First-principles data

The (10-1) surface of Cu2Ta4O11 [C2/c] was studied in r²SCAN+U, where its E_surf equals 1.24 J/m^2.
Within r2SCAN meta-GGA, a (041)-oriented surface of Hf₂NbAl [Cmcm] is found to have an E_surf of 2.13 J/m^2.
SiB4O8 [Pba2] was studied in HSE06 hybrid DFT, where its computed direct band gap equals 9.90 eV.
Within r²SCAN+rVV10, Mg₂GeS₄ [Imma] is found to have a conduction-band density of states effective mass of 0.47 m0, a hole density-of-states effective mass of 3.39 m0, a minimum energy separation to the next conduction band for states near the CBM of 0.14 eV, a m*_e along the lightest axis of 0.32 m0, an effective electron mass m_n* in the direction of largest mass of 0.67 m0 and a magnitude of the exchange splitting of the conduction band edge of 0.00 eV.
Within strained cells' stresses (r²SCAN+rVV10), AgTe4 [C2] (temperature: 600, bands: hse06, carriers: electrons, doping: 19) is found to have a longitudinal elastic stiffness given to AMSET of 49 GPa.
Within r2SCAN meta-GGA, Tl3In3Se2S4 [C2/m] is found to have a volume of 25.2 Å^3/atom.
Within r²SCAN with independent particles and G0W0's gap, at 589 nm, CaHg(O₂)₂ [P2₁/c] is found to have a Δn at 589 nm (for hν < direct E_g) of 0.037 and a n at 589 nm (for ħω < direct E_g) of 2.10.
GaSe₃ [P1̄] was studied in HSE06 hybrid DFT, where its ΔE_f equals -0.41 eV/atom.
A (116)-oriented surface of V₂Mn₅Co₂Ga₃ [I4mm] was studied in r2SCAN meta-GGA, where its E_surf equals 1.94 J/m^2.
Al₄GeSiAs₄ [R3m] (temperature: 300, mass of: Si, mass: 69.7) was studied in Boltzmann equation in r²SCAN, with Si's mass set to 69.7, where its Tr(κ_ph)/3 at T = 300 K from the phonon Boltzmann equation at the r2SCAN level, with one atomic species assigned a different mass equals 56.66 W/m-K, its lattice thermal conductivity along the most conductive direction at 300 K (BTE, r2SCAN, atomic mass of one element changed) equals 63.24 W/m-K, its lowest directional κ_L at 300 K (r2SCAN, phonon BTE, mass of one element altered) equals 43.51 W/m-K, its ratio of κ_ph along the most conductive direction to that along the least conductive at 300 K with one element assigned a different mass (Boltzmann transport, r²SCAN meta-GGA) equals 1.45, its κ_lat (avg., isotopically pure, 300 K, r2SCAN-BTE, mass of one element modified) equals 58.56 W/m-K and its r²SCAN BTE mode-averaged phonon linewidth normalized by frequency at 300 K with mass substitution on one element equals 0.27 %.
Within r²SCAN+U, Cs₅Tl₃Ni₈Cr₁₂O₄₈ [P1] (remark: the magnetic order is undecided) is found to have a magnetic moment per atom of 0.05 μB/atom.
MnPd₃ [P6₃/mmc] was studied in r2SCAN meta-GGA, where its computed E_g equals 0.00 eV.
The (100) surface of ZnN2O2F4 [C2/m] was studied in r²SCAN+rVV10, where its E_surf equals 0.25 J/m^2.
CdBi₄ [P2₁/c] was studied in r2SCAN meta-GGA, where its magnetic moment per atom equals 0.00 μB/atom.
Ag₂Ni₂(TeO₃)₃ [R3] was studied in r²SCAN+U, where its magnetic moment per atom equals 0.00 μB/atom.
Lu₃ZrHgTl₃ [P4mm] was studied in r2SCAN meta-GGA (remark: the magnetic order is undecided), where its largest local moment equals 0.20 μ_B, its magnetization equals 0.01 T, its absolute spin polarisation at the Fermi level equals 4 % and its energy by which FM order is favored over the best competing order equals -1 meV per magnetic atom.